First-principles data

* chlorine-doped 2H-MoSe2 (P63/mmc) at a doping level of 5.0×10²⁰ atoms/cm³ (1.56% Se-site substitution), bulk layered crystal, periodic array of neutral dopants, at the undoped r2SCAN+rVV10 lattice, site symmetry 3m, no spin-orbit coupling: TASK on r2SCAN+rVV10 geometries (remark: not checked against measurements; another form is close in energy, and other methods may prefer it; its carriers are neither clearly free nor bound) magnetic moment per dopant 0.97 μB, magnetic moment on Cl 0.03 μB, magnetic moment on Cl's neighbors 0.96 μB
* monoclinic ZrO2(-111) bearing 4.5 bridging OH per nm² (hydroxylated), reaction O-H* + Sn(NMe2)4 → O-Sn(NMe2)3* + HNMe2 (first ligand exchange), 1.33 nm² cell: rev-vdW-DF2//r2SCAN+rVV10 (remark: r2SCAN+rVV10 missed its lab check on barriers) activation barrier (from the adsorbed state) 0.02 eV, transition-state energy (relative to the separated reactants) -1.84 eV, reverse barrier (from the adsorbed products) 0.18 eV